We ran DSH on rhombohedral perovskite potassium niobium oxide (shear strain of +0.75% between the [11-20] and [1-100] directions) and found that its computed band gap is 4.9 eV.

When Ta2SiC (space group P6_3/mmc) is calculated with RPA@r²SCAN, the enthalpy of formation is -0.6 eV per atom.

We ran WC on CmPt2 (space group Fd-3m) and found that its density of electronic states g(E) within roughly 0.2 eV on either side of the Fermi level is 0.501 states/eV per atom, its spin polarization near the Fermi level is -5.57 % and its largest local spin magnetic moment μ_spin is 6.647 μB.

We ran PET-MAD-S 1.6 (machine-learned potential) on Ga3ZnCa (space group I-4m2) and found that its bulk modulus K is 59 GPa.

When Mn2Au10AlIn (space group I4/mmm) (spins alternating (101) planes) is calculated with GGA-PBEsol, the atomic volume is 18 A^3/atom.

When CdClI (space group P21/m) is calculated with HSE06+D3, the effective mass of electrons is 0.32 m_0.

We ran r²SCAN-L on TaSb (space group P2_13) and found that its atomic volume is 20 A^3/atom.

We ran HISS on Ta2Se3 (space group P2_1/m) (biaxially strained by +1.5% in the (100) plane) and found that its density of electronic states g(E) within roughly 0.2 eV on either side of the Fermi level is 0.234 states/eV per atom, its ΔE vs. the undeformed cell is 5.677 meV per atom and its mean biaxial stress (tension positive) is 2.865 GPa.

When GaMg2Zr (space group I4/mmm) (in the ZrIn2Ga lattice) is calculated with GGA-PBEsol, the computed band gap is 0.0 eV.

We ran GW (G0W0 from r²SCAN) on ZnMgSSe (space group Pm) (biaxially strained by +0.8% in the (001) plane) and found that its computed band gap is 3.6 eV.

We ran MACE-MPA-0 (machine-learned potential) on Co2La2Ge (space group R-3m) (remark: doubtful: the cell is unstable against strain in DFT) and found that its G_VRH is 22.38 GPa, its Hill Young's modulus E_H is 59.05 GPa, its C11 is 113.2 GPa, its C12 is 38.53 GPa, its C13 is 31.31 GPa and its C33 is 74.16 GPa.

We ran rev-vdW-DF2 on Sc4Bi4Se8TeS3 (space group Pm) and found that its computed band gap is 0.9 eV.

When YFe2Sn2 (space group I4/mmm) is calculated with PET-OMat-S (machine-learned potential) (remark: without LO-TO splitting), the highest Γ-point phonon frequency is 218 1/cm.

When ScHfPt4Si2 (space group Amm2) is calculated with SevenNet-0 (machine-learned potential), the G_VRH is 33.77 GPa, the Hill Young's modulus E_H is 95.65 GPa, the VRH Poisson's ratio is 0.416, the speed of sound (longitudinal, polycrystalline) is 4.155 km/s, the S-wave velocity of the polycrystalline material is 1.576 km/s and the elastic Debye temperature θ_D is 210.4 K.

When Al6GaIn3As6Sb4 (space group C2) (+1% [100] uniaxial strain) is calculated with HSE, the first-shell Al bond distance (max.) is 2.652 Å and the mean transverse strain ε_trans is -0.322 %.

We ran r²SCAN on TiCu2MgS4 (space group I-4) and found that its atomic volume is 20 A^3/atom.